- Ni3Pt9Al4 (space group Amm2), on the lattice of Pd3Pt9Al4: DFT (PBEsol) density of states within about 0.4 eV of the Fermi energy 0.749 states/eV per atom
- C<sub>12</sub>H<sub>10</sub>Cl<sub>2</sub>ZnN<sub>2</sub>O<sub>4</sub> (space group P-1), -3% uniaxial strain along [100]: r2SCAN+D3(BJ) (remark: doubtful: the cell isn't fully relaxed) volume 10.1 Å³ per atom
- BaSrS<sub>2</sub>O<sub>8</sub> (space group P-3m1): DFT-LDA conduction-band effective mass 0.62 m_e
- Lu<sub>3</sub>ScSb<sub>4</sub> (space group Pm-3m), +3% uniaxial strain along [111], other dimensions held: r2SCAN meta-GGA (remark: doubtful) energy relative to the unstrained structure 5.844 meV per atom